Simulation summary

| Formula | Symmetry | Method | Result | measured |
|---|---|---|---|---|
| tetragonal barium orthotellurate (Ba3TeO6) | I4/m | r2SCAN | mass density 6.30 g/cm^3; energy above the convex hull of competing phases 15 meV per atom; E_coh 5.03 eV/atom | - |
| orthorhombic O13Pb4Sn2Ta2 | Imm2 | r2SCAN | mass density 9.05 g/cm^3; energy above the convex hull of competing phases -15 meV per atom; E_coh 5.48 eV/atom | - |
| ZrSi2O6 | C2/c | r2SCAN | mass density 3.50 g/cm^3; energy above the convex hull of competing phases 58 meV per atom; E_coh 6.79 eV/atom | - |
| hexagonal BeCaGe | P-6m2 | r2SCAN | mass density 3.46 g/cm^3; energy above the convex hull of competing phases 34 meV per atom; E_coh 3.73 eV/atom; DOS at the Fermi level 0.34 per eV per atom | - |
| orthorhombic AsBiGaKSb2 | Pnma | r2SCAN+rVV10 | mass density 5.75 g/cm^3; energy above the convex hull of competing phases 5 meV per atom; E_coh 2.86 eV/atom | - |
| NaGaO2 | Pna21 | r2SCAN | mass density 3.95 g/cm^3; energy above the convex hull of competing phases -115 meV per atom; E_coh 4.44 eV/atom | density = 3.91 g/cm³ (β-NaFeO2 type) |
| monoclinic CdCsSeTe2Tl | Cc | r2SCAN+rVV10 | mass density 5.68 g/cm^3; energy above the convex hull of competing phases 54 meV per atom; E_coh 2.70 eV/atom | - |
| tetragonal lithium nickel oxide (LiNiO2) | I-4m2 | r2SCAN+U | mass density 4.86 g/cm^3; energy above the convex hull of competing phases 9 meV per atom | LiNiO2 (R-3m): density = 4.8 g/cm³ |
| Rh4Pd6ZnSi5 | Pm | r2SCAN | mass density 9.35 g/cm^3; E_coh 5.11 eV/atom; DOS at the Fermi level 0.244 per eV per atom | - |
| Pb3BiTe2 | I4/mmm | r2SCAN+rVV10 | mass density 8.88 g/cm^3; energy above the convex hull of competing phases 52 meV per atom; E_coh 3.09 eV/atom; DOS at the Fermi level 0.31 per eV per atom | - |
| hexagonal scandium oxysulfide (Sc2O2S) | P6_3/mmc | r2SCAN | mass density 3.78 g/cm^3; energy above the convex hull of competing phases -34 meV per atom; E_coh 6.68 eV/atom | - |
| YTc2 | Pnma | r2SCAN | mass density 8.52 g/cm^3; energy above the convex hull of competing phases 32 meV per atom; E_coh 5.69 eV/atom; DOS at the Fermi level 0.96 per eV per atom | - |
| trigonal AlCaGe2Zn | P3m1 | r2SCAN | mass density 4.32 g/cm^3; energy above the convex hull of competing phases 64 meV per atom; E_coh 3.35 eV/atom; DOS at the Fermi level 0.34 per eV per atom | - |
| triclinic As4PdS2Se6Tl2 | P-1 | r2SCAN+rVV10 | mass density 5.73 g/cm^3; energy above the convex hull of competing phases 25 meV per atom | - |
| orthorhombic BiK2O6V | Pnma | r2SCAN | mass density 4.22 g/cm^3; energy above the convex hull of competing phases 43 meV per atom; E_coh 4.46 eV/atom | - |
| hexagonal N2NbTa | P-6 | r2SCAN | mass density 10.96 g/cm^3; energy above the convex hull of competing phases 6 meV per atom; E_coh 7.31 eV/atom; DOS at the Fermi level 0.09 per eV per atom | - |
| monoclinic Ca2O8PdV2 | C2/m | r2SCAN+rVV10 | mass density 3.78 g/cm^3; energy above the convex hull of competing phases 85 meV per atom; E_coh 5.78 eV/atom | - |
| tetragonal AsMoNb2Sb2Te4 | I-42m | r2SCAN+rVV10 | mass density 8.15 g/cm^3; energy above the convex hull of competing phases 109 meV per atom; E_coh 4.14 eV/atom | - |
| Cs12Cu5V6O24 | C2/m | r2SCAN+U | mass density 3.96 g/cm^3; energy above the convex hull of competing phases 42 meV per atom | - |
| α-titanium nitride bromide | - | r2SCAN+rVV10 | mass density 4.30 g/cm^3; energy above the convex hull of competing phases -47 meV per atom; E_coh 5.37 eV/atom | - |
| tetragonal Ca3O4Y | I4/mmm | HSE06 | mass density 4.14 g/cm^3; energy above the convex hull of competing phases 121 meV per atom | - |
| hexagonal CuLiSb | P-6m2 | r2SCAN | mass density 5.92 g/cm^3; energy above the convex hull of competing phases 19 meV per atom; DOS at the Fermi level 0.17 per eV per atom | - |
| tetragonal zirconium silicon telluride (ZrSiTe) | P4/nmm | rev-vdW-DF2 | mass density 6.28 g/cm^3; energy above the convex hull of competing phases -48 meV per atom; DOS at the Fermi level 0.16 per eV per atom | density = 6.309 g/cm³ (tetragonal, X-ray density from lattice parameters) |
| rhombohedral Cr2NiO6Pt | R3 | r2SCAN+U | mass density 7.45 g/cm^3; energy above the convex hull of competing phases 19 meV per atom | - |
| rhombohedral Rh3Y4 | R-3m | PBEsol | mass density 7.21 g/cm^3; energy above the convex hull of competing phases 21 meV per atom; DOS at the Fermi level 0.46 per eV per atom | - |
| orthorhombic MoSeTe | Pnma | r2SCAN+rVV10 | mass density 7.01 g/cm^3; energy above the convex hull of competing phases 23 meV per atom; E_coh 4.24 eV/atom | - |
| monoclinic vanadium pentoxide (V2O5) | C2/m | r2SCAN+U+rVV10 | mass density 3.49 g/cm^3; energy above the convex hull of competing phases 13 meV per atom | V2O5 (rhombic, Pmmn): density = 3.357 g/cm³ (291 K) |
| hexagonal GaNi2Si2 | P6_3/mmc | r2SCAN | mass density 6.02 g/cm^3; E_coh 4.65 eV/atom; DOS at the Fermi level 0.347 per eV per atom | - |
| Mo2Re | P-3m1 | r2SCAN+rVV10 | mass density 13.74 g/cm^3; energy above the convex hull of competing phases 44 meV per atom; E_coh 6.63 eV/atom; DOS at the Fermi level 0.82 per eV per atom | - |
| trigonal Ni4O9V2 | P-3c1 | r2SCAN+U | mass density 5.48 g/cm^3; energy above the convex hull of competing phases 70 meV per atom | - |
| monoclinic Se5SiTeW2 | P2 | r2SCAN+rVV10 | mass density 6.28 g/cm^3; energy above the convex hull of competing phases 59 meV per atom; E_coh 4.63 eV/atom | - |
| rhombohedral B2Mg3 | R-3m | r2SCAN+rVV10 | mass density 2.17 g/cm^3; energy above the convex hull of competing phases 21 meV per atom; E_coh 3.70 eV/atom; DOS at the Fermi level 0.22 per eV per atom | - |